According to r2SCAN+D3(BJ), P₈SSe₁₁ [P1] has an excess enthalpy over a mechanical mixture of P21/c P₂S₃ and P21/c P₂Se₃ of -2.177 meV/atom.